Calculated properties

rhombohedral yttrium oxide fluoride, Cr substitutional on Y by DD-RSH-CAM (remark: the carriers may be the host's own; a charge may not be stable; this method missed its lab check) → maximum stable charge state 3 e, minimum stable charge q$_{min}$ -3 e
rhombohedral barium metatitanate, Rh substitutional on Ba by r²SCAN with HSE06 band edges (remark: a further charge may be stable) → maximum stable charge state 3 e, minimum stable charge q$_{min}$ -1 e
argutite (germanium(IV) oxide), interstitial Ag by DD-RSH-CAM (remark: a further charge may be stable; a lower state may be missing; this method missed its lab check) → maximum stable charge state 3 e, minimum stable charge q$_{min}$ 0.00 e
3R-MoS2 in R3m, interstitial Pd by r²SCAN+rVV10 with HSE06 band edges (remark: a lower state may be missing; a further charge may be stable; a charge may not be stable) → maximum stable charge state 1 e, minimum stable charge q$_{min}$ 0.00 e
cubic Sc2O3 in Ia-3, interstitial Pd by DD-RSH-CAM (remark: a further charge may be stable; a lower state may be missing; this method missed its lab check) → maximum stable charge state 4 e, minimum stable charge q$_{min}$ 0.00 e
AlIn$_{3}$As$_{4}$ in No. 215, Sr substitutional on Al, ordered alloy by r²SCAN+rVV10 with HSE06 band edges (remark: a further charge may be stable; this method missed its lab check) → maximum stable charge state 0.00 e, minimum stable charge q$_{min}$ -1 e
cubic dysprosium sesquioxide, Rh substitutional on Dy, at the 8a Wyckoff position with 6 O nearest neighbours, average distance 2.28 Å by DFT-HSE06 → maximum stable charge state 2 e
tetraboron carbide in No. 8, interstitial Ar by DFT-HSE06 (remark: the carriers may be the host's own; a lower state may be missing; the guest may have taken a host atom's site; this method missed its lab check) → maximum stable charge state 2 e, minimum stable charge q$_{min}$ -2 e
CdMg$_{3}$Te$_{4}$ in No. 215, Nb substitutional on Mg, ordered alloy by DD-RSH-CAM → maximum stable charge state 2 e
Ga3AlP4 in P-43m, As on Ga's site, an ordered alloy by DFT-HSE06 (remark: a further charge may be stable) → maximum stable charge state 2 e, minimum stable charge q$_{min}$ 0.00 e
diarsenic triselenide in No. 12, Au substitutional on As, Wyckoff position 4i, 3-fold coordinated by Se, average bond length 2.47 Å by DFT-HSE06 (remark: a lower state may be missing; a charge may not be stable; this method missed its lab check) → maximum stable charge state 2 e
zinc-blende GaP in F-43m, Rh on Ga's site by DD-RSH-CAM (remark: a charge may not be stable) → maximum stable charge state 2 e